* C10H10O2S2 in P21, No. 4: r2SCAN+rVV10 energy above the convex hull 179 meV atom⁻¹, cohesive energy (E_coh) 4.85 eV/atom, density 1.58 g/cm³
* Y2BaS4 in Pnma, No. 62: r2SCAN+rVV10 principal EFG component Vzz at the Ba site 3.53 ×10²¹ V/m², asymmetry parameter η of the Ba EFG tensor 0.79, magnitude of e²qQ/h at the Ba site 20.1 MHz, frequency of the uppermost Ba NQR line 11.0 MHz